With r2SCAN+rVV10, we obtain for La8Ge3PTe4 [R-3m] an elastic constant (C11) of 107 GPa, an elastic constant (C12) of 31.6 GPa, an elastic constant (C13) of 44.0 GPa, an elastic constant (C33) of 93.0 GPa, an elastic constant (C44) of 49.5 GPa and an elastic constant (C14) of -19.2 GPa.
With r2SCAN+U, we obtain for Li2PuTiF8 [I-4] a field gradient Vzz (Ti) of 9.31 ×10²¹ V/m², a field gradient's asymmetry (Ti) of 0.09, a quadrupole coupling size (Ti) of 55.6 MHz and a highest NQR line (Ti) of 11.9 MHz.
Calculations on Zr4Ir [I4/m] with r²SCAN yield a reflectance (450 nm) of 54 %, a reflectance (550 nm) of 58 %, a reflectance (633 nm) of 60 % and a reflectance (650 nm) of 61 %.
Calculations on ScRh6As4 [P-6m2] with r²SCAN yield a bulk modulus of 198 GPa.
With r2SCAN+rVV10, we obtain for MgScInCl6 [P-31c] a field gradient Vzz (Mg) of -0.03 ×10²¹ V/m², a field gradient's asymmetry (Mg) of 0.00, a quadrupole coupling size (Mg) of 0.145 MHz, a highest NQR line (Mg) of 0.043 MHz, a field gradient Vzz (Sc) of 0.00 ×10²¹ V/m² and a field gradient Vzz (In) of -1.71 ×10²¹ V/m².
Calculations on BaAuZn2Al [Imm2] with r²SCAN yield a states at Fermi level with spin-orbit coupling of 0.53 per eV per atom.
Calculations on Ca3Mg3In8 [Immm] with r²SCAN yield a nearest neighbours (In–In) of 2.86 Å, a nearest neighbours (Mg–In) of 2.95 Å and a nearest neighbours (Ca–In) of 3.40 Å.
Calculations on Sr2Zn4InGe3 [P-4m2] with r²SCAN yield an electrons per atom (filled shells, Ge 4s) of 1.7, a band centre from the Fermi level (filled shells, Ge 4s) of -8.66 eV, an electrons per atom (filled shells, Ge 4p) of 3.9 and a band centre from the Fermi level (filled shells, Ge 4p) of -2.82 eV.
With r²SCAN, we obtain for KPd2F5 [Pnma] a net magnetic moment of 0.00 μB/atom.
With r2SCAN+rVV10, we obtain for chromic anhydride [Pnma] a gap slope with pressure of -29.6 meV/GPa, a computed gap slope with log volume of 0.53 eV, a computed least direct gap slope with log volume of 0.98 eV and a hydrostatic bulk modulus of 17.8 GPa.
With r2SCAN+rVV10, we obtain for LiPbBiBr6 [P-31c] a field gradient Vzz (Bi) of 1.87 ×10²¹ V/m², a field gradient's asymmetry (Bi) of 0.00, a quadrupole coupling size (Bi) of 19.1 MHz, a highest NQR line (Bi) of 3.18 MHz, a field gradient Vzz (Br) of 22.2 ×10²¹ V/m² and a field gradient's asymmetry (Br) of 0.76.
Calculations on La3Cu2Zn [Cmmm] with r²SCAN yield a nearest neighbours (La–Cu) of 3.08 Å and a nearest neighbours (La–Zn) of 3.19 Å.
Calculations on Pd8CuBi2 [C2/m] with r²SCAN yield a mean interband ε2 from 800 to 2500 nm of 44.
Calculations on MgAg5Au4 [P-1] with r²SCAN yield a formation energy of -0.17 eV/atom.
Calculations on Cs2La2ZrSe6 [C2/m] with r2SCAN+rVV10 yield a quadrupole coupling size (La) of 24.4 MHz, a highest NQR line (La) of 5.23 MHz, a field gradient Vzz (Zr) of 0.64 ×10²¹ V/m², a field gradient's asymmetry (Zr) of 0.83, a quadrupole coupling size (Zr) of 2.73 MHz and a highest NQR line (Zr) of 0.742 MHz.
With r²SCAN, we obtain for La2Ni3OsSi4 [P-4m2] a field gradient Vzz (La) of -2.49 ×10²¹ V/m², a field gradient's asymmetry (La) of 0.48, a quadrupole coupling size (La) of 12.4 MHz and a highest NQR line (La) of 2.60 MHz.